DFT results

We ran PBE0-D3(BJ) on the gas-phase reaction InMeF2 → InF2 + Me and found that its In-C distance to the leaving ligand in the reactant is 2.118 Å, its total Wiberg-Mayer bond order to the leaving ligand is 0.91, its relaxed force constant of the bond that breaks is 208 N/m, its Bader charge on the leaving ligand in the reactant is -0.24 e and its electronic dissociation energy to unrelaxed fragments is 302 kJ/mol. When the gas-phase dissociative electron attachment e⁻ + Al(NMe2)2 → Al(NMe2) + NMe2⁻ is calculated with r2SCAN-D4//ωB97X-D3(BJ) (remark: not checked against measurements), the thermochemical threshold energy at 0 K is 1.66 eV. When an In atom (bonded to 5 O; 3.80 Å from the defect) at an O vacancy (charge 0; the missing O was bonded to 1 In, 1 Ga and 2 Zn; nearest metals Ga at 1.6 Å, In at 1.7 Å, Zn at 2.4 Å, Zn at 2.5 Å and Zn at 3.5 Å) in amorphous In-Ga-Zn-O (In:Ga:Zn = 4:1:1) is calculated with DFT (r2SCAN) (remark: not checked against measurements; a learned potential made the glass; with the core hole its sign may differ), the initial-state In 1s binding-energy shift (relative to its element's mean in the defect-free film) is 0.10 eV and the initial-state In 1s binding-energy shift (relative to the same atom without the defect) is 0.01 eV. When gaseous NF2Cl (name: chlorodifluoroamine) is calculated with CCSD(T)//ωB97X-D3(BJ) (remark: not checked against measurements), the adiabatic ionization energy is 11.33 eV, the adiabatic electron affinity (the anion is in loosely held pieces) is 2.23 eV and the anion vertical detachment energy (the anion is in loosely held pieces) is 3.64 eV. We ran ωB97M-V//ωB97X-D3(BJ) on the reactant complex of the gas-phase reaction Mo(MeCp)(CO)(NO) + B(OH)(OSiH3)2 → MoH(OB(OSiH3)2)(MeCp)(CO)(NO) (singlet; second reactant: a molecular model of boron's hydroxyl; surface modeled: silica) (remark: not checked against measurements) and found that its enthalpy at 298 K relative to the separated reactants is -151.4 kJ/mol. When Mo3P in I-42m, #121 is calculated with rev-vdW-DF2, the shortest Mo-Mo distance is 2.563 Å and the shortest Mo-P distance is 2.438 Å. We ran rev-vdW-DF2 on the reaction SiH3N(CH3)2* → SiH2N(CH3)2* + H* on Si-terminated ZrSi2(021) (axes c < a < b) (remark: not checked against measurements) and found that its reaction energy (each species adsorbed separately) is -0.75 eV. When the removal of one surface atom as PdCl2(g) on initially bare Pd(110), after adsorbing 9.3 Cl per nm² (0.86 nm² cell) is calculated with rev-vdW-DF2//r2SCAN+rVV10 (remark: not checked against measurements; a rebuilt layer, which a real surface needn't reach; an upper bound; its electronic state is in doubt; r2SCAN+rVV10's magnetism here may be an artefact), the removal energy (at the easiest site found, with any ligands taken from the surface) is 2.81 eV.